First-principles data

Mg2Pt2ZnSi [Ibam] by r²SCAN => interband part of Im ε(ω) at a photon energy of 0.5 eV 74, interband part of Im ε(ω) at a photon energy of 0.75 eV 53, interband part of Im ε(ω) at a photon energy of 1 eV 40, interband part of Im ε(ω) at a photon energy of 1.25 eV 36, interband part of Im ε(ω) at a photon energy of 1.5 eV 26, interband part of Im ε(ω) at a photon energy of 2 eV 19
Cu3Ag2Au2 [C2/m] by r²SCAN => interband part of Im ε(ω) at a photon energy of 3 eV 6.5, interband part of Im ε(ω) at a photon energy of 5 eV 4.6
La8IrAg2 [C2/m] by r²SCAN => interband part of Im ε(ω) at a photon energy of 3 eV 9.2, interband part of Im ε(ω) at a photon energy of 5 eV 5.0
NiPdB [P21/m] by r²SCAN => interband part of Im ε(ω) at a photon energy of 0.5 eV 49, interband part of Im ε(ω) at a photon energy of 0.75 eV 34, interband part of Im ε(ω) at a photon energy of 1 eV 33, interband part of Im ε(ω) at a photon energy of 1.25 eV 26, interband part of Im ε(ω) at a photon energy of 1.5 eV 23, interband part of Im ε(ω) at a photon energy of 2 eV 19
YMgGaSn [Pmmm] by r²SCAN => interband part of Im ε(ω) at a photon energy of 3 eV 11, interband part of Im ε(ω) at a photon energy of 5 eV 8.4
CeRh3B2 [P6/mmm] by r²SCAN => interband part of Im ε(ω) at a photon energy of 3 eV 17, interband part of Im ε(ω) at a photon energy of 5 eV 8.7
Ta3SiN [Cmcm] by r²SCAN => interband part of Im ε(ω) at a photon energy of 3 eV 19, interband part of Im ε(ω) at a photon energy of 5 eV 11
Sr3ZnAl3Ge2 [P-62m] by r²SCAN => interband part of Im ε(ω) at a photon energy of 3 eV 16, interband part of Im ε(ω) at a photon energy of 5 eV 3.9
Mg3NiRh2Sn3 [P-62m] by r²SCAN => interband part of Im ε(ω) at a photon energy of 0.5 eV 83, interband part of Im ε(ω) at a photon energy of 0.75 eV 58, interband part of Im ε(ω) at a photon energy of 1 eV 43, interband part of Im ε(ω) at a photon energy of 1.25 eV 35, interband part of Im ε(ω) at a photon energy of 1.5 eV 23, interband part of Im ε(ω) at a photon energy of 2 eV 12
Cu5Zn [C2/m] by r²SCAN => interband part of Im ε(ω) at a photon energy of 0.5 eV 16, interband part of Im ε(ω) at a photon energy of 0.75 eV 5.0, interband part of Im ε(ω) at a photon energy of 1 eV 2.8, interband part of Im ε(ω) at a photon energy of 1.25 eV 1.9, interband part of Im ε(ω) at a photon energy of 1.5 eV 1.4, interband part of Im ε(ω) at a photon energy of 2 eV 3.2
Sr5InGa5 [P-6m2] by r²SCAN => interband part of Im ε(ω) at a photon energy of 3 eV 9.8, interband part of Im ε(ω) at a photon energy of 5 eV 5.1
Ba2RhPd3Ge4 [P-4m2] by r²SCAN => interband part of Im ε(ω) at a photon energy of 3 eV 6.1, interband part of Im ε(ω) at a photon energy of 5 eV 7.7